Calculations on the Ta_{Hf}–Al_{Hf} center in hafnium oxide (space group Pca2₁) (charge -1, spin 1/2, about C1 symmetry, nucleus: Hf with 7 O at 2.08 to 2.26 Å, 3.36 Å from the atom with the most spin) with DD-PBE0 on HSE06 geometries (remark: hardly checked against measurements for such a metal; the electron may be partly the host's own; the isotropic part lacks core polarization) yield an isotropic component of the ¹⁷⁷Hf hyperfine tensor of 14.2 MHz and an axial part (A∥ − A_iso)/2 of the ¹⁷⁷Hf hyperfine tensor of -0.43 MHz.